Computed values

crystal & theory & decimal logarithm of the hole number density per cubic centimetre & acceptor level measured from the valence-band edge [eV] & log₁₀ solid solubility (cm⁻³) & chemical-potential supersaturation [eV] \\
\hline
CdTe with 20% CdSe, doped with 10^17.3 cm⁻³ As, grown at 700 °C with anion share 0.1 & VASP (PBEsol with hybrid band edges) & 15.70 & 0.151 & 18.63 & -0.389 \\